DFT results

beta-Ge3N4 (space group P63/m) | SevenNet-l3i5+D3(BJ) (machine-learned potential) | V/N 12.5 Å³/atom
Mg3CdPb2O8 (space group R-3m) | MACE-MPA-0 (machine-learned potential) | V/N 13.1 Å³/atom